methylated amorphous SiO2 (a model of SiOCH), with 2.8 Si-CH3 and 1.4 OH per nm², (diisopropylamino)silane adsorbed, 1.45 nm² cell by rev-vdW-DF2//r2SCAN+rVV10 (remark: not checked against measurements; one patch of a glass that a learned potential made; the slab may have a lower form) => molecular adsorption energy (negative if bound) -0.69 eV